DFT results

Ba₂SrSi₆ (#191) was studied in r²SCAN, where its ΔHf equals -0.37 eV atom⁻¹.

Y₂PdCu₃Al₄ (#115) was studied in r²SCAN, where its Y 4d contribution to N(EF) in states per eV per Y atom equals 0.88, its Pd 4d contribution to N(EF) in states per eV per Pd atom equals 0.24, its Cu 3d contribution to N(EF) in states per eV per Cu atom equals 0.10 and its Al 3p contribution to N(EF) in states per eV per Al atom equals 0.46.

La₂Ag₄Zn₃Ga (#115) was studied in r²SCAN, where its mean net atomic charge of La from Bader analysis equals 1.57 e, its mean net atomic charge of Ag from Bader analysis equals -0.69 e, its mean net atomic charge of Zn from Bader analysis equals -0.08 e and its mean net atomic charge of Ga from Bader analysis equals -0.13 e.

Ti6IrPt5 (C2/m) was studied in r²SCAN, where its Ti–Ir nearest-neighbor distance equals 2.73 Å and its Ti–Pt nearest-neighbor distance equals 2.74 Å.